DFT results

| formula | case | functional | remark | E_B(Ti 2p3/2) (E_F = 0, calibrated to one experimental line) [eV] |
|---|---|---|---|---|
| pristine TiN(100) | surface Ti atom (bonded to H and 5 N; 0.1 Å above the adsorbate-free surface's top heavy atom) beside reacted HBr (split into Br (on Ti) and H (on Ti)), surface concentration Γ = 0.86 nm⁻² | PBEsol ΔSCF on r2SCAN+rVV10 geometries | its lab check passed, but had no case like this; its calibration, in a metal, may not carry over; other products may be lower | 454.88 |